Simulation summary

Bi1 Ga1 O6 Te1 [P312, trigonal] by DFT-r2SCAN => shear modulus of elasticity 68.1 GPa, Young's modulus E 178 GPa, lateral contraction ratio ν 0.30, ρ 7.21 g/cm3, bulk modulus 147 GPa, universal anisotropy index (5G_V/GR + KV/KR − 6) 0.77
Ag2 Fr2 Hf1 Se4 [C222, orthorhombic] by r²SCAN+rVV10 => a-axis hole effective mass 0.59 m_0, hole eff. mass (c direction) 0.67 m_0, effective mass of holes in the b direction 31 m_0